Ta4CN (C2/m, No. 12)
functional: PBEsol
lowest zone-center optical phonon frequency (negative if imaginary): 114.6 cm^-1
electron-phonon coupling parameter: 0.406
electron mean free path λ (300 K): 7.816 nm